Calculated properties

surface reaction Si2H6(ads) + Cl(ads) → SiH3SiH2(ads) + HCl(ads) on Mo(110) bearing 8.9 preadsorbed Cl per nm², in-plane cell area 1.12 nm²; RPBE//rev-vdW-DF2 (remark: an adsorbed state may be short-lived; the layer rearranges into a higher form than its reference, and a lower one may exist; only an estimate, as no saddle converged); activation barrier from the separately adsorbed reactants: 2.31 eV; reverse activation barrier from the separately adsorbed products: 1.78 eV
amorphous In-Ga-Zn oxide (In:Ga:Zn = 1:3:2), Zn atom (neighbours O at 1.84, 1.86 and 2.16 Å; nearest metal Ga at 2.82 Å; 2.75 Å from the defect) at an O vacancy (charge +2; the missing O was bonded to 2 In and 2 Zn; nearest metals In at 2.0 Å, In at 2.2 Å, Zn at 2.7 Å, Zn at 3.2 Å and Zn at 3.7 Å); LAK ΔSCF on r²SCAN geometries (remark: not checked against measurements; a learned potential made the glass; without the cell's charged background, about 0.2 eV higher per unit of positive charge); core-level Zn 2p binding-energy shift (relative to its element's mean in the defect-free film): 1.25 eV
bare Ru(0001) slab, C atom (bonded to 2 H and 2 C; one of 2 alike) of intact adsorbed trimethyl(pyrrolidino)silane, at a coverage of 0.99/nm²; RPBE ΔSCF on r²SCAN+rVV10 geometries (remark: its lab check passed, but had no case like this; the hole is probably overscreened in this small cell); core-level C 1s binding energy (from the Fermi level, calibrated to one measured line): 285.34 eV
AlF* + H* → Al* + HF* on the Al-terminated Al3Ti(110) surface; r²SCAN+rVV10//rev-vdW-DF2 (remark: this method puts whole depositions too far uphill); reaction energy (each species adsorbed separately): 1.86 eV